{"compound": "Cs4Pa3UO12", "space_group": "Im-3m, no. 229", "method": "r2SCAN meta-GGA", "net magnetic moment [μB per atom]": 0.05}